Within PBE0-D3(BJ)//ωB97X-D3(BJ), the gas-phase dissociative electron attachment e⁻ + SiMe3F → SiMe2F + CH3⁻ (remark: not checked against measurements) is found to have a 0 K thermochemical limit for the reaction of 3.97 eV. Within PBE0-D3(BJ)//ωB97X-D3(BJ), the gas-phase dissociative electron attachment e⁻ + ZrCp2Cl2 → ZrCpCl2⁻ + Cp (remark: not checked against measurements; a ground state's spin is unsure) is found to have a 0 K thermochemical limit for the reaction of 2.70 eV. Within ωB97M-V//ωB97X-D3(BJ), the gas-phase ion-pair formation e⁻ + SnF4(SMe2) → SnF4⁻ + Me2S⁺ + e⁻ (remark: not checked against measurements) is found to have a 0 K thermochemical limit for the reaction of 7.08 eV. the gas-phase DEA channel Sn(SiCl3)Cl3 + e⁻ → SnCl3 + SiCl3⁻ was studied in ωB97M-V//ωB97X-D3(BJ) (remark: not checked against measurements), where its 0 K thermochemical limit for the reaction equals -0.39 eV. Within CCSD(T)//ωB97X-D3(BJ), the gas-phase dissociative ionization e⁻ + MeNH2 → CH2NH2⁺ + H + 2 e⁻ (parent molecule: methylamine) is found to have a 0 K thermochemical limit for the reaction of 10.16 eV. the gas-phase dissociative ionization e⁻ + Al(SiMe3)Cl → Al(SiMe3)⁺ + Cl + 2 e⁻ was studied in ωB97M-V//ωB97X-D3(BJ) (remark: not checked against measurements), where its 0 K thermochemical limit for the reaction equals 10.45 eV. Within PBE0-D3(BJ)//ωB97X-D3(BJ), the electron-attachment-induced cleavage of vapor-phase BFBr into neutral BBr and the atomic fluorine anion (remark: not checked against measurements) is found to have a 0 K thermochemical limit for the reaction of 2.44 eV. Within PBE0-D3(BJ)//ωB97X-D3(BJ), the gas-phase ion-pair formation e⁻ + As(NMe2)2 → As(NMe2)⁺ + NMe2⁻ + e⁻ (remark: not checked against measurements) is found to have a 0 K thermochemical limit for the reaction of 8.75 eV. Within PBE0-D3(BJ)//ωB97X-D3(BJ), the gas-phase dissociative ionization e⁻ + YCl2(OEt) → YCl2 + OEt⁺ (rearranged) + 2 e⁻ (remark: not checked against measurements) is found to have a 0 K thermochemical limit for the reaction of 11.23 eV. Within PBE0-D3(BJ)//ωB97X-D3(BJ), the gas-phase ion-pair formation e⁻ + CoOCl2 → CoOCl⁺ + Cl⁻ + e⁻ (remark: not checked against measurements; a ground state's spin is unsure) is found to have a 0 K thermochemical limit for the reaction of 9.27 eV. Within ωB97M-V//ωB97X-D3(BJ), the gas-phase dissociative electron attachment e⁻ + AlMe(dmae) → Al(dmae) + CH3⁻ (dmae: 2-dimethylaminoethoxo) (remark: not checked against measurements) is found to have a 0 K thermochemical limit for the reaction of 1.62 eV. Within ωB97M-V//ωB97X-D3(BJ), the gas-phase dissociative electron attachment e⁻ + InMe3(NHMe2) → InMe3⁻ + HNMe2 (remark: not checked against measurements) is found to have a 0 K thermochemical limit for the reaction of 0.60 eV.